Computed values

Task: estimate the HSE06 result for Cr2FePt9 (space group P4/mmm).
Answer: volume 14.9 Å^3/atom

Task: estimate the LDA result for WMo₂S₃Se₃ (space group Cm) (remark: doubtful: it includes the strain energy of another functional's geometry).
Answer: formation energy per atom -0.88 eV atom⁻¹

Q: What does PBEsol give for Mg₂LaTaO₆ (space group R3̄)?
A: The second-order elastic constant C33 is 267.1 GPa, the second-order elastic constant C44 is 73.72 GPa, the Poisson's ratio ν_H in the Hill approximation is 0.285, the v_L (polycrystal) is 6.599 km s⁻¹, the polycrystalline transverse sound velocity is 3.620 km s⁻¹ and the Debye temperature from elastic constants is 514.0 K.

Task: estimate the r²SCAN result for Ni₂CuSn (space group P4/mmm).
Answer: bulk modulus B 168 GPa